Al2MoO6 [P42/mnm], (100) surface, 4.5 Å film by HSE06 hybrid DFT => VBM depth below vacuum 8.58 eV
(110)-oriented Si2C surface [I4_1/amd], slab thickness = 4.6 Å by r2SCAN meta-GGA => VBM depth below vacuum 5.34 eV
orthorhombic CuGeO3, 2D sheet, 2-layer by LDA+U (remark: not the ground state) => VBM depth below vacuum 7.15 eV
(001)-oriented Sr2ZnO3 surface [C2/c], slab thickness = 5.9 Å by HSE12s => VBM depth below vacuum 5.43 eV
BiSbSeTe2, sheet by GGA-PBEsol => VBM depth below vacuum 5.14 eV
CsCdAs, slab model of the (100) surface, around 9 Å in thickness, indices relative to the ordered structure's axes, outermost As exchanged for Sb by GGA-PBEsol => VBM depth below vacuum 2.92 eV
AgInS2 [Pmn21], (100) surface, 10.3 Å film by GGA-PBEsol => VBM depth below vacuum 5.54 eV
NaH3O2 [Pbca], 2D sheet, 1L nanosheet by r2SCAN+D3(BJ) => VBM depth below vacuum 5.97 eV
rhombohedral Bi2Te3 [R-3m], 2D sheet, 1L nanosheet by HSE06 hybrid DFT => VBM depth below vacuum 5.77 eV [measured: Bi2Te3 (R-3m): ionisation energy = 5.3 eV (photoemission threshold)]
Pb2AuI7 [P-1], (100) surface, 8.6 Å film by r2SCAN meta-GGA => VBM depth below vacuum 6.22 eV
(010)-oriented In4GaAs4Sb surface [Cm], slab thickness = 4.3 Å by r2SCAN+D3(BJ)-ATM => VBM depth below vacuum 5.24 eV
NiBi2F8, neutral Bi vacancy in a sheet, 33-atom cell by HSE06 hybrid DFT (remark: doubtful: the cell isn't fully relaxed) => VBM depth below vacuum 9.36 eV
Mg2SeTe [P4/mmm], (110) surface, 8.6 Å film by HSE06 hybrid DFT => VBM depth below vacuum 5.71 eV
(101)-oriented Rb2TeCl6 surface [I4/m], slab thickness = 17.7 Å by r2SCAN meta-GGA => VBM depth below vacuum 6.28 eV
(110)-oriented LiMgN surface [F-43m], slab thickness = 8.8 Å by GGA-PBEsol => VBM depth below vacuum 4.11 eV
(100)-oriented Sr2GeO4 surface [P2_1/m], slab thickness = 10.8 Å by GGA-PBEsol => VBM depth below vacuum 5.76 eV
(10-11)-oriented In2Te3 surface [R-3c], slab thickness = 6.1 Å by GGA-PBEsol => VBM depth below vacuum 5.22 eV
(010)-oriented Cs2PbSbH surface [P2_1/m], slab thickness = 11.6 Å by GGA-PBEsol => VBM depth below vacuum 2.74 eV
MgZrN2 [I41/amd], (110) surface, 4.7 Å film by r2SCAN+rVV10 => VBM depth below vacuum 3.72 eV
InAsS3, neutral S vacancy (next to 1 As and 2 In) in a sheet, 20-atom cell by r2SCAN meta-GGA (remark: doubtful) => VBM depth below vacuum 5.66 eV
Mg2Cd3Se2Te3 [Imm2], (010) surface, 4.5 Å film by GGA-PBEsol => VBM depth below vacuum 5.63 eV
SnGeSe4 [P21/m], sheet, 1 layer by r2SCAN+D3(BJ) => VBM depth below vacuum 6.05 eV
CsClF2 [C2/m], (100) surface, 12.5 Å film by GGA-PBEsol => VBM depth below vacuum 6.88 eV
(10-10)-oriented 2H delafossite CuAlO2 surface, slab thickness = 9.9 Å by HSE06 hybrid DFT => VBM depth below vacuum 5.50 eV